Computed values

Q: What does r2SCAN+rVV10 give for chromium at the mercury position in cinnabar (HgS) (1 out of 12)?
A: The net spin moment of the cell is 4 μB and the largest spin moment on one atom is 3.497 μB.

Q: What does HSE06 give for rhombohedral Ti3Hf2C2N3 (R-3m)?
A: The density of states within about 0.4 eV of the Fermi level is 0.253 states/eV per atom.

Q: What does HSE06 give for trigonal Rb3K3Cd6As5P (P31m)?
A: The calculated band gap is 0.53 eV.

Task: estimate the vdW-DF3-opt2 result for tantalum at the zirconium position in orthorhombic Zr2TiIr2In3 (Amm2) (1 out of 6) (remark: doubtful: it includes the strain energy of another functional's geometry).
Answer: substitution energy 1.28 eV

Experimentally, CoPS (pyrite-type derivative, tetragonal) has a band gap of 0.4 eV (298 K).
Q: What does DD-RSH-CAM give for cubic CoPS (P213)?
A: The calculated widest gap near the Fermi level is 2.343 eV and the calculated gap between filled and empty levels is 2.343 eV.

Q: What does DD-r2SCANH give for cobalt at the gallium position in triclinic Rb3GaF6 (P-1) (1 out of 4) (remark: doubtful)?
A: The calculated widest gap near the Fermi level is 9.593 eV.

Q: What does HSE06 give for Au2Ag (I4/mmm)?
A: The density of states within about 0.4 eV of the Fermi level is 0.240 states/eV per atom.

Task: estimate the r2SCAN result for the (001) surface plane of tetragonal TaPt8 (I4/mmm) (5.9 Å thick film).
Answer: mean distance to the nearest neighbour 2.709 Å, distance between the film's outermost nuclei 3.916 Å and shortest distance between two atoms 2.668 Å

Task: estimate the optB88-vdW+SOC result for Ni substituting for Co in UCo2Ge2 (I4/mmm) (1 in 10).
Answer: density of states within about 0.4 eV of the Fermi level 1.534 states/eV per atom, net spin moment of the cell 11.93 μB, largest spin moment on one atom 1.318 μB and largest orbital moment on one atom, in size 2.029 μB

Q: What does HSE06 give for a neutral vacant oxygen site (next to 1 Ge and 2 Zr) in monoclinic Zr2TiGeO8 (C2/m) (36-atom supercell)?
A: The mean outward shift of the defect site's first shell of neighbours is 0.131 Å and the largest shift of a host atom is 0.627 Å.

Q: What does r2SCAN give for the (010) surface plane of α-OsP4 (P21/c) (14.0 Å thick film)?
A: The surface energy is 1.62 J/m2.

Task: estimate the PBEsol result for monoclinic VH4O2ICl (Cm) (remark: not the ground state).
Answer: energy of formation -1.02 eV/atom